DFT results

crystal & system & method & remark & result \\
\hline
SiGe (space group F-43m) doped with 7.3×10²⁰ cm⁻³ Tl occupying 3.12% of the Ge sublattice & ordered alloy, periodic array of neutral dopants, at the undoped r2SCAN lattice, no spin-orbit coupling & r²SCAN & not checked against measurements & Fermi-surface band velocity as a fraction of the undoped band's, corrected for folding by the dopant superlattice 0.98; retained spectral weight (unfolded band, Fermi surface) 76 %; Tl-derived fraction of the band at the Fermi level EF 8.3 %; band weight on replaced host atom (undoped, at FS) 1.9 % \\
GaAs (space group F-43m) doped with 3.4×10²⁰ cm⁻³ C occupying 1.56% of the As sublattice & periodic array of neutral dopants, at the undoped r2SCAN lattice, no spin-orbit coupling & TASK on r2SCAN geometries & not checked against measurements & Fermi-surface band velocity as a fraction of the undoped band's, corrected for folding by the dopant superlattice 0.98; retained spectral weight (unfolded band, Fermi surface) 99 %; C-derived fraction of the band at the Fermi level EF 0.9 %; band weight on replaced host atom (undoped, at FS) 1.2 % \\
ZnO (P63mc) with Hf on 1.39% of the Zn sites (5.9×10²⁰ cm⁻³) & periodic array of neutral dopants, at the undoped r2SCAN lattice, no spin-orbit coupling & LAK on r2SCAN geometries & not checked against measurements & Fermi-surface band velocity as a fraction of the undoped band's, corrected for folding by the dopant superlattice 0.99; retained spectral weight (unfolded band, Fermi surface) 98 %; Hf-derived fraction of the band at the Fermi level EF 0.6 %; band weight on replaced host atom (undoped, at FS) 0.6 % \\
F-doped SnO2 (P42/mnm, 1.56% of O sites substituted, 8.6×10²⁰ cm⁻³) & periodic array of neutral dopants, at the undoped r2SCAN lattice, no spin-orbit coupling & LAK on r2SCAN geometries & not checked against measurements & Fermi-surface band velocity as a fraction of the undoped band's, corrected for folding by the dopant superlattice 0.99; retained spectral weight (unfolded band, Fermi surface) 98 %; F-derived fraction of the band at the Fermi level EF 0.6 %; band weight on replaced host atom (undoped, at FS) 0.7 % \\
P63mc 4H-SiC with 6.25% Sn occupancy of the Si sublattice (3.0×10²¹ cm⁻³) & periodic array of neutral dopants, site beside 4 C (hexagonal), at the undoped r2SCAN lattice, site symmetry 3m, no spin-orbit coupling & LAK on r2SCAN geometries & not checked against measurements; another form is close in energy, and other methods may prefer it & conduction-band velocity normalised to the undoped value, after correction for supercell folding, at the energy to which one electron per dopant would fill the band 0.96; spectral weight retained by the unfolded CB at the energy that one electron per dopant would fill it to 94 %; Sn-derived fraction of the conduction band (CB) at the nominal Fermi level for one electron per impurity 3.4 %; pre-doping CB weight on the replaced atom at EF for 1 e⁻ per dopant 4.7 % \\
InGaZnO4 (R3m) with Ti on 11.1% of the Ga sites (1.4×10²¹ cm⁻³) & crystal with Ga and Zn in separate layers, periodic array of neutral dopants, at the undoped r2SCAN lattice, no spin-orbit coupling & LAK on r2SCAN geometries & not checked against measurements; the mass is rough, as the band is strongly mixed & Fermi-surface band velocity as a fraction of the undoped band's, corrected for folding by the dopant superlattice 0.78 \\
F-43m 3C-SiC with Te impurities filling 3.12% of the Si sites (N_Te = 1.5×10²¹ cm⁻³) & periodic array of neutral dopants, at the undoped r2SCAN lattice, site symmetry -43m, no spin-orbit coupling & LAK on r2SCAN geometries & not checked against measurements; another form is close in energy, and other methods may prefer it & Fermi-surface band velocity as a fraction of the undoped band's, corrected for folding by the dopant superlattice 0.96; retained spectral weight (unfolded band, Fermi surface) 82 %; Te-derived fraction of the band at the Fermi level EF 19 %; band weight on replaced host atom (undoped, at FS) 2.3 % \\
crystalline InGaZnO4 (R3m) at a substitutional Ge doping level of 1.4×10²¹/cm³ (In-site fraction 11.1%) & crystal with Ga and Zn in separate layers, periodic array of neutral dopants, at the undoped r2SCAN lattice, no spin-orbit coupling & r²SCAN & not checked against measurements & Fermi-surface band velocity as a fraction of the undoped band's, corrected for folding by the dopant superlattice 0.99; retained spectral weight (unfolded band, Fermi surface) 95 %; Ge-derived fraction of the band at the Fermi level EF 3.9 %; band weight on replaced host atom (undoped, at FS) 3.0 % \\
SnO2 (P42/mnm) with F on 2.08% of the O sites (1.1×10²¹ cm⁻³) & periodic array of neutral dopants, at the undoped r2SCAN lattice, no spin-orbit coupling & TASK on r2SCAN geometries & not checked against measurements & Fermi-surface band velocity as a fraction of the undoped band's, corrected for folding by the dopant superlattice 0.99; retained spectral weight (unfolded band, Fermi surface) 98 %; F-derived fraction of the band at the Fermi level EF 0.8 %; band weight on replaced host atom (undoped, at FS) 0.9 % \\
C-doped Si3Ge (P-4m2, 1.5×10²¹ cm⁻³, 12.5% of Ge sites substituted) & ordered alloy, periodic array of neutral dopants, at the undoped r2SCAN lattice, no spin-orbit coupling & TASK on r2SCAN geometries & not checked against measurements & conduction-band velocity normalised to the undoped value, after correction for supercell folding, at the energy to which one electron per dopant would fill the band 0.95; spectral weight retained by the unfolded CB at the energy that one electron per dopant would fill it to 88 %; C-derived fraction of the conduction band (CB) at the nominal Fermi level for one electron per impurity 4.4 %; pre-doping CB weight on the replaced atom at EF for 1 e⁻ per dopant 4.5 % \\
GaAs (space group F-43m) doped with 3.4×10²⁰ cm⁻³ S occupying 1.56% of the As sublattice & periodic array of neutral dopants, at the undoped r2SCAN lattice, no spin-orbit coupling & r²SCAN & not checked against measurements & Fermi-surface band velocity as a fraction of the undoped band's, corrected for folding by the dopant superlattice 0.98; retained spectral weight (unfolded band, Fermi surface) 98 %; S-derived fraction of the band at the Fermi level EF 4.1 %; band weight on replaced host atom (undoped, at FS) 0.6 % \\
In2O3 (Ia-3) with Tl on 3.12% of the In sites (9.5×10²⁰ cm⁻³) & periodic array of neutral dopants, site beside 6 O, at the undoped r2SCAN lattice, site symmetry 2, no spin-orbit coupling & TASK on r2SCAN geometries & not checked against measurements; another form is close in energy, and other methods may prefer it & conduction-band velocity normalised to the undoped value, after correction for supercell folding, at the energy to which one electron per dopant would fill the band 0.94; spectral weight retained by the unfolded CB at the energy that one electron per dopant would fill it to 82 %; Tl-derived fraction of the conduction band (CB) at the nominal Fermi level for one electron per impurity 15 %; pre-doping CB weight on the replaced atom at EF for 1 e⁻ per dopant 1.7 % \\
F-43m 3C-SiC with P impurities filling 6.25% of the C sites (N_P = 3.0×10²¹ cm⁻³) & periodic array of neutral dopants, at the undoped r2SCAN lattice, no spin-orbit coupling & TASK on r2SCAN geometries & not checked against measurements & Fermi-surface band velocity as a fraction of the undoped band's, corrected for folding by the dopant superlattice 1.01; retained spectral weight (unfolded band, Fermi surface) 88 %; P-derived fraction of the band at the Fermi level EF 5.4 %; band weight on replaced host atom (undoped, at FS) 1.6 % \\
Se-doped GaN (P63mc, 2.78% of N sites substituted, 1.2×10²¹ cm⁻³) & periodic array of neutral dopants, at the undoped r2SCAN lattice, no spin-orbit coupling & r²SCAN & not checked against measurements & Fermi-surface band velocity as a fraction of the undoped band's, corrected for folding by the dopant superlattice 0.99; retained spectral weight (unfolded band, Fermi surface) 93 %; Se-derived fraction of the band at the Fermi level EF 0.7 %; band weight on replaced host atom (undoped, at FS) 1.8 % \\
As-doped Si (Fd-3m, 3.9×10²⁰ cm⁻³, 0.781 at.% substitutional As) & periodic array of neutral dopants, at the undoped r2SCAN lattice, no spin-orbit coupling & LAK on r2SCAN geometries & not checked against measurements & Fermi-surface band velocity as a fraction of the undoped band's, corrected for folding by the dopant superlattice 0.97; retained spectral weight (unfolded band, Fermi surface) 88 %; As-derived fraction of the band at the Fermi level EF 4.0 %; band weight on replaced host atom (undoped, at FS) 0.8 % \\
Mg-doped GaN (P63mc, 1.39% of Ga sites substituted, 6.1×10²⁰ cm⁻³) & periodic array of neutral dopants, at the undoped r2SCAN lattice, no spin-orbit coupling & TASK on r2SCAN geometries & not checked against measurements & Fermi-surface band velocity as a fraction of the undoped band's, corrected for folding by the dopant superlattice 0.93; retained spectral weight (unfolded band, Fermi surface) 78 %; Mg-derived fraction of the band at the Fermi level EF 0.4 %; band weight on replaced host atom (undoped, at FS) 0.3 % \\
P42/mnm phase of SnO2 containing 1.1×10²¹ tantalum atoms per cm³ in place of 4.17% of its tin atoms & periodic array of neutral dopants, at the undoped r2SCAN lattice, no spin-orbit coupling & TASK on r2SCAN geometries & not checked against measurements & Fermi-surface band velocity as a fraction of the undoped band's, corrected for folding by the dopant superlattice 0.96; retained spectral weight (unfolded band, Fermi surface) 97 %; Ta-derived fraction of the band at the Fermi level EF 0.6 %; band weight on replaced host atom (undoped, at FS) 2.3 % \\
Bi-doped Si (Fd-3m, 7.7×10²⁰ cm⁻³, 1.56 at.% substitutional Bi) & periodic array of neutral dopants, at the undoped r2SCAN lattice, no spin-orbit coupling & r²SCAN & not checked against measurements & Fermi-surface band velocity as a fraction of the undoped band's, corrected for folding by the dopant superlattice 1; retained spectral weight (unfolded band, Fermi surface) 74 %; Bi-derived fraction of the band at the Fermi level EF 7.2 %; band weight on replaced host atom (undoped, at FS) 1.6 % \\
Mg-doped GaN (P63mc, 6.25% of Ga sites substituted, 2.7×10²¹ cm⁻³) & periodic array of neutral dopants, at the undoped r2SCAN lattice, no spin-orbit coupling & r²SCAN & not checked against measurements; the mass is rough, as the band is strongly mixed & Fermi-surface band velocity as a fraction of the undoped band's, corrected for folding by the dopant superlattice 0.79 \\
SnO2 (P42/mnm) with Cl on 3.12% of the O sites (1.7×10²¹ cm⁻³) & periodic array of neutral dopants, at the undoped r2SCAN lattice, site symmetry mm2, no spin-orbit coupling & r²SCAN & not checked against measurements; another form is close in energy, and other methods may prefer it & Fermi-surface band velocity as a fraction of the undoped band's, corrected for folding by the dopant superlattice 0.97; retained spectral weight (unfolded band, Fermi surface) 96 %; Cl-derived fraction of the band at the Fermi level EF 1.9 %; band weight on replaced host atom (undoped, at FS) 1.5 % \\
Nb-doped 2H-WS2 (P63/mmc) with 4.17% of W sites substituted (7.7×10²⁰ cm⁻³) & bulk layered crystal, periodic array of neutral dopants, at the undoped r2SCAN+rVV10 lattice, no spin-orbit coupling & LAK on r2SCAN+rVV10 geometries & not checked against measurements & Fermi-surface band velocity as a fraction of the undoped band's, corrected for folding by the dopant superlattice 0.98; retained spectral weight (unfolded band, Fermi surface) 90 %; Nb-derived fraction of the band at the Fermi level EF 6.4 %; band weight on replaced host atom (undoped, at FS) 2.9 % \\
P63mc 4H-SiC with 6.25% In occupancy of the C sublattice (3.0×10²¹ cm⁻³) & periodic array of neutral dopants, site beside 4 Si (hexagonal), at the undoped r2SCAN lattice, site symmetry 3m, no spin-orbit coupling & HSE06 on r2SCAN geometries & not checked against measurements; another form is close in energy, and other methods may prefer it & band velocity relative to the undoped band's (corrected for the array's band folding, valence band, at the level that one hole per dopant would reach) 0.74; spectral weight kept by the valence band after unfolding, at the nominal EF for one hole per dopant 64 %; share of the band on In (valence band, at the level that one hole per dopant would reach) 0.3 %; share of the band on the replaced atom before doping (valence band, at the level that one hole per dopant would reach) 4.6 % \\
Nb-doped 2H-MoSe2 (P63/mmc) with 2% of Mo sites substituted (3.2×10²⁰ cm⁻³) & bulk layered crystal, periodic array of neutral dopants, at the undoped r2SCAN+rVV10 lattice, no spin-orbit coupling & r2SCAN on r2SCAN+rVV10 geometries & not checked against measurements & Fermi-surface band velocity as a fraction of the undoped band's, corrected for folding by the dopant superlattice 0.97; retained spectral weight (unfolded band, Fermi surface) 84 %; Nb-derived fraction of the band at the Fermi level EF 4.1 %; band weight on replaced host atom (undoped, at FS) 1.4 % \\
InAs (space group F-43m) doped with 5.6×10²⁰ cm⁻³ B occupying 3.12% of the In sublattice & periodic array of neutral dopants, at the undoped r2SCAN+rVV10 lattice, no spin-orbit coupling & HSE06 on r2SCAN geometries & not checked against measurements & conduction-band velocity normalised to the undoped value, after correction for supercell folding, at the energy to which one electron per dopant would fill the band 0.95; spectral weight retained by the unfolded CB at the energy that one electron per dopant would fill it to 79 %; B-derived fraction of the conduction band (CB) at the nominal Fermi level for one electron per impurity 1.9 %; pre-doping CB weight on the replaced atom at EF for 1 e⁻ per dopant 1.9 % \\